{"compound": "W at the Σ3 (111)[1-10] symmetric tilt grain boundary in bcc Mo", "system": "with 1.45 solute atoms per square nanometre", "method": "r2SCAN", "remark": "this method missed its lab check; the solute's site lies off the boundary plane", "E_seg at the most stable site (reference: most stable site in bulk Mo, negative = bound) [eV]": 0.00}